Computed values

Si(110) covered by a monolayer of hydrogen (one atom bound to each uppermost Si), HfCl4 adsorbed, 1.25 nm² of surface per supercell | HSE06-D3(BJ)//r2SCAN+rVV10 (remark: not checked against measurements) | molecular adsorption energy (negative if bound): -0.53 eV
hydroxylated monoclinic ZrO2(-111), with 4.5 bridging OH per nm², tetrakis(dimethylamido)zirconium adsorbed on a full inhibitor layer of aniline (bound by aniline + OH* → C6H6N* + H2O; 2.3 per nm²), 1.33 nm² cell | r2SCAN+rVV10 (remark: not checked against measurements) | molecular adsorption energy (negative if bound): -0.99 eV